First-principles data

| Formula | Method | Remark | Result |
|---|---|---|---|
| film of hexagonal Hf2S(0001) on cubic Ge(111) | r²SCAN+rVV10 | this method failed a lab check: work of separation | work per unit area to separate the interface into two free surfaces 3.27 J/m^2 |
| O-terminated diamond(100) with an Ir2Si overlayer | r²SCAN with HSE06 band edges | this method failed its lab check | Schottky barrier height for electrons 3.46 eV; Schottky barrier height for holes 1.83 eV |